crystal & system & method & remark & transition state energy ETS (referenced to the free gas and pristine glass) [eV] \\
\hline
amorphous GeSe & reaction Ge-Ge + H2 → Ge-H + H-Ge of one molecule with one Ge-Ge bond, lowest found in a search over such bonds & r2SCAN on r2SCAN+rVV10 geometries & barely checked against measurements; a learned potential made the glass; probably about 0.2 eV too low, to judge by coupled cluster on molecules & 0.96 \\
Al₂SiO₅ in the amorphous state & reaction Si-O + H2 → Si-H + H-O of one molecule with one Si-O bond, lowest value found among bonds of this type & r2SCAN on r2SCAN+rVV10 geometries & barely checked against measurements; a learned potential made the glass; probably about 0.2 eV too low, to judge by coupled cluster on molecules; the search is unsure in glasses with a metal; the attacked bond doesn't fully break & 1.58 \\